the (201̄) Tm₂RhGe₂ surface (C2/m, No. 12) was studied in DFT-r2SCAN, where its r2SCAN molecular adsorption energy of CH₄ equals -0.23 eV.

Within DFT-r2SCAN, the (210) ScPtGa surface (Pnma, No. 62) is found to have a r2SCAN molecular adsorption energy of CH₄ of -0.26 eV.

Within DFT-r2SCAN, the (511) PtIn₃₂Sb₃₁ surface (Cm, No. 8) is found to have a r2SCAN molecular adsorption energy of CH₄ of -0.17 eV.

the (100) ThHf₇C₈ surface (Fm3̄m, No. 225) was studied in DFT-r2SCAN, where its r2SCAN molecular adsorption energy of CH₄ equals -0.11 eV.

Within DFT-r2SCAN, the (110) surface of TiSi15C16 (I-43m) is found to have a r2SCAN molecular adsorption energy of CH₄ of -0.39 eV.

the (001) Mg₃Al₂Si₃N₈ surface (P2₁, No. 4) was studied in DFT-r2SCAN, where its r2SCAN molecular adsorption energy of CH₄ equals -0.29 eV.

the (0001) Ti₅Si₃B surface (P6₃/mcm, No. 193) was studied in DFT-r2SCAN, where its r2SCAN molecular adsorption energy of CH₄ equals -0.35 eV.

the (110) Ce₃Ni₃Sb₄ surface (I4̄3d, No. 220) was studied in DFT-r2SCAN, where its r2SCAN molecular adsorption energy of CH₄ equals -0.28 eV.

Within DFT-r2SCAN, the (101) surface of SmNiSn (Pnma) is found to have a r2SCAN molecular adsorption energy of CH₄ of -0.25 eV.

the (100) Ru₃OsGeSi₃ surface (P2₁, No. 4) was studied in DFT-r2SCAN, where its r2SCAN molecular adsorption energy of CH₄ equals -0.19 eV.

the (110) TiRuTe surface (F4̄3m, No. 216) was studied in DFT-r2SCAN, where its r2SCAN molecular adsorption energy of CH₄ equals -0.23 eV.

Within DFT-r2SCAN, the (111) Ca₆TaO₈ surface (Fm3̄m, No. 225) is found to have a r2SCAN molecular adsorption energy of CH₄ of -0.51 eV.

The (11-20) surface of Tb3NiAlO7 (P63) was studied in DFT-r2SCAN, where its r2SCAN molecular adsorption energy of CH₄ equals -0.37 eV.

The (113) surface of Ir3Pt19Cu2Si12 (P-42m) was studied in DFT-r2SCAN, where its r2SCAN molecular adsorption energy of CH₄ equals -0.14 eV.

The (201) surface of Sm2Pt2In (P4/mbm) was studied in DFT-r2SCAN, where its r2SCAN molecular adsorption energy of CH₄ equals -0.22 eV.

Within DFT-r2SCAN, the (112̄0) Gd₃NiAlO₇ surface (P6₃, No. 173) is found to have a r2SCAN molecular adsorption energy of CH₄ of -0.33 eV.

the (211) Li₄Ir₇As₆ surface (Im3̄m, No. 229) was studied in DFT-r2SCAN, where its r2SCAN molecular adsorption energy of CH₄ equals -0.18 eV.

Within DFT-r2SCAN, the (010) Na₂ZnSiO₄ surface (Pc, No. 7) is found to have a r2SCAN molecular adsorption energy of CH₄ of -0.17 eV.

Within DFT-r2SCAN, the (102) Ba₂HfZrN₄ surface (P4/nmm, No. 129) is found to have a r2SCAN molecular adsorption energy of CH₄ of -0.19 eV.

the (111) ErPdCu₄ surface (F4̄3m, No. 216) was studied in DFT-r2SCAN, where its r2SCAN molecular adsorption energy of CH₄ equals -0.10 eV.

Within DFT-r2SCAN, the (010) Y₃Ru surface (Pnma, No. 62) is found to have a r2SCAN molecular adsorption energy of CH₄ of -0.13 eV.

the (103) YTcN₂ surface (Pnma, No. 62) was studied in DFT-r2SCAN, where its r2SCAN molecular adsorption energy of CH₄ equals -0.24 eV.

Within DFT-r2SCAN, the (010) TaMoBC surface (Cmcm, No. 63) is found to have a r2SCAN molecular adsorption energy of CH₄ of -0.14 eV.

The (110) surface of Sr3Ge2 (P4/mbm) was studied in DFT-r2SCAN, where its r2SCAN molecular adsorption energy of CH₄ equals -0.14 eV.

The (101) surface of Hf2Nb3Si4 (Pnma) was studied in DFT-r2SCAN, where its r2SCAN molecular adsorption energy of CH₄ equals -0.29 eV.

Within DFT-r2SCAN, the (010) surface of Y2HfRu (Pnma) is found to have a r2SCAN molecular adsorption energy of CH₄ of -0.16 eV.

the (21̄1̄4) Y₈(CN₂)₃N₆ surface (P3̄1m, No. 162) was studied in DFT-r2SCAN, where its r2SCAN molecular adsorption energy of CH₄ equals -0.25 eV.

Within DFT-r2SCAN, the (110) surface of Sc2CoGa (Fm-3m) is found to have a r2SCAN molecular adsorption energy of CH₄ of -0.25 eV.

the (112̄1) DyPdIn surface (P6̄2m, No. 189) was studied in DFT-r2SCAN, where its r2SCAN molecular adsorption energy of CH₄ equals -0.22 eV.

Within DFT-r2SCAN, the (112̄0) LiMgScNb₆O₁₁ surface (P3m1, No. 156) is found to have a r2SCAN molecular adsorption energy of CH₄ of -0.28 eV.

Within DFT-r2SCAN, the (0001) Na₈HfO₆ surface (R3̄, No. 148) is found to have a r2SCAN molecular adsorption energy of CH₄ of -0.09 eV.

Within DFT-r2SCAN, the (131) ThIr₂As surface (Cmcm, No. 63) is found to have a r2SCAN molecular adsorption energy of CH₄ of -0.28 eV.